First-principles data

Stillinger-Weber (force field) predicts that tetragonal Zn$_5$SeTe$_4$ (I$\bar{4}$m2, #119) has a lowest zone-centre optic mode frequency (negative when imaginary) of 46.88 cm-1.
PET-OMAD-S+D3(BJ) (machine-learned potential) predicts that cubic HfOsIrAl (F$\bar{4}$3m, #216) has a lowest zone-centre optic mode frequency (negative when imaginary) of 180.4 cm-1, a Tr(κ$_L$)/3 at 300 K of 28.98 W/mK and a κ$_l$,avg (300 K, no isotope scattering) of 29.61 W/mK.
DFT (LDA) gives V3Cu (Cmmm) a lowest zone-centre optic mode frequency (negative when imaginary) of 99.89 cm-1.
PBEsol+U+D3(BJ)-ATM predicts that Zn6ZrO8 (Fm-3m) has a lowest zone-centre optic mode frequency (negative when imaginary) of 58.92 cm-1, an ε$_∞$ (isotropic average) of 4.926, a static refractive index n(0) averaged over directions of 2.220 and an extraordinary minus ordinary refractive index of 0.000.
DFT-r2SCAN predicts that Li2Hg2PSb (R3m) has a lowest zone-centre optic mode frequency (negative when imaginary) of 27.14 cm-1.
DFT-r2SCAN gives Lu10CuAu (I4/mmm) (+2.4% uniaxial strain along [001]) a lowest zone-centre optic mode frequency (negative when imaginary) of 36.35 cm-1.
DFT-PBEsol gives NaHS (I4/m) (+2.4% biaxial strain in the (001) plane) a lowest zone-centre optic mode frequency (negative when imaginary) of 32.48 cm-1, an ε$_∞$ (isotropic average) of 3.644, a static refractive index n(0) averaged over directions of 1.909 and an extraordinary minus ordinary refractive index of -0.114.
r²SCAN+D3(BJ) gives triclinic GaBr$_2$I (P$\bar{1}$, #2) (8 GPa) a lowest zone-centre optic mode frequency (negative when imaginary) of 44.75 cm-1.
DFT-r2SCAN predicts that tetragonal Li$_2$AgAsS$_4$ (I$\bar{4}$2m, #121) ((100) plane strained biaxially by +4.5%, remaining dimensions unchanged) has a lowest zone-centre optic mode frequency (negative when imaginary) of 52.49 cm-1, an ε$_∞$ (isotropic average) of 5.016 and a static refractive index n(0) averaged over directions of 2.240.
SOGGA gives cubic MgHfAu$_2$ (Fm$\bar{3}$m, #225) a lowest zone-centre optic mode frequency (negative when imaginary) of 72.65 cm-1.
MACE-MPA-0 (machine-learned potential) predicts that monoclinic Rb$_2$KTlBr$_4$ (P2/m, #10) has a lowest zone-centre optic mode frequency (negative when imaginary) of 23.59 cm-1.
PET-MAD-S 1.6 (machine-learned potential) gives trigonal Ti$_2$CN$_4$ (P$\bar{3}$m1, #164) a lowest zone-centre optic mode frequency (negative when imaginary) of 163.2 cm-1.
DFT (LDA) gives rhombohedral CaZnO$_2$ (R$\bar{3}$m, #166) a lowest zone-centre optic mode frequency (negative when imaginary) of 127.4 cm-1.
PET-OMAD-S (machine-learned potential) gives SnPbGe2 (Pmc21) (+0.8% biaxial strain in the (001) plane) a lowest zone-centre optic mode frequency (negative when imaginary) of 21.76 cm-1.
DFT-r2SCAN gives CsBrF6 (R-3m) (+2.25% biaxial strain in the (11-20) plane, other dimensions held) a lowest zone-centre optic mode frequency (negative when imaginary) of 30.03 cm-1.
DFT-HSE06 predicts that orthorhombic W$_2$Ta (Cmmm, #65) has a lowest zone-centre optic mode frequency (negative when imaginary) of 123.3 cm-1.
DFT-HSE06 gives Ti4IrAg (P4/mmm) (at 2 GPa) a lowest zone-centre optic mode frequency (negative when imaginary) of 89.22 cm-1.
r²SCAN+D3(BJ) predicts that triclinic GaClBr$_2$ (P1, #1) (with the lattice vectors of InClBr$_2$) has a lowest zone-centre optic mode frequency (negative when imaginary) of 56.14 cm-1.
DFT-HSE06 gives hexagonal TaNiCu (P$\bar{6}$m2, #187) a lowest zone-centre optic mode frequency (negative when imaginary) of 73.16 cm-1.
DFT-PBEsol gives HfIr2Zn (P4/mmm) a lowest zone-centre optic mode frequency (negative when imaginary) of 121.6 cm-1, a phonon-limited in-plane resistivity ρ$_{ab}$ at 300 K of 11.04 μΩ-cm, a c-axis resistivity due to electron-phonon scattering at 300 K of 7.162 μΩ-cm, a λ$_{ep}$ of 0.111 and an electron mean free path at 300 K of 28.38 nm.
DFT-HSE06 gives WAu5 (Cmmm) a lowest zone-centre optic mode frequency (negative when imaginary) of 56.06 cm-1.
DFT-PBEsol predicts that monoclinic CdSnS$_2$ (C2/m, #12) (with the lattice vectors of PbSnS$_2$) has a lowest zone-centre optic mode frequency (negative when imaginary) of -84.03 cm-1.
vdW-DF-C09 gives trigonal RbLiCdF$_6$ (P312, #149) a lowest zone-centre optic mode frequency (negative when imaginary) of 62.93 cm-1.
DFT-HSE06 gives orthorhombic BaYZn$_4$ (Immm, #71) (remark: doubtful: it relaxed to a cell whose proportions differ from the given one's by over 8%) a lowest zone-centre optic mode frequency (negative when imaginary) of -55.03 cm-1.
DFT-PBEsol gives Sb3Al2PAs4 (R3m) a lowest zone-centre optic mode frequency (negative when imaginary) of -26.69 cm-1.
DFT-r2SCAN predicts that tetragonal ScZrTi$_2$As$_2$ (I4mm, #107) (with the lattice vectors of ScZrTi$_2$Sb$_2$) has a lowest zone-centre optic mode frequency (negative when imaginary) of 109.0 cm-1.
PET-OMat-S (machine-learned potential) gives orthorhombic Cu$_2$SnS$_3$ (dicopper tin trisulfide) (Imm2, #44) a lowest zone-centre optic mode frequency (negative when imaginary) of 64.27 cm-1.
PET-OMAD-S (machine-learned potential) gives Ti3Pt3Ge2Si (I-4m2) a lowest zone-centre optic mode frequency (negative when imaginary) of 85.70 cm-1.
PET-OMAD-S+D3(BJ) (machine-learned potential) gives Li2TlGaS4 (I-4) a lowest zone-centre optic mode frequency (negative when imaginary) of 72.02 cm-1.
SevenNet-0 (machine-learned potential) gives hexagonal CrNiP (P$\bar{6}$2m, #189) a lowest zone-centre optic mode frequency (negative when imaginary) of -41.40 cm-1.
DFT-PBEsol predicts that rhombohedral InAlP$_2$ (R3m, #160) (+2% biaxial strain parallel to (11$\bar{2}$0)) has a lowest zone-centre optic mode frequency (negative when imaginary) of 47.94 cm-1.
PET-MAD-S 1.6 (machine-learned potential) gives orthorhombic V$_2$Al (Cmcm, #63) (+2% biaxial strain parallel to (010)) a lowest zone-centre optic mode frequency (negative when imaginary) of 141.5 cm-1.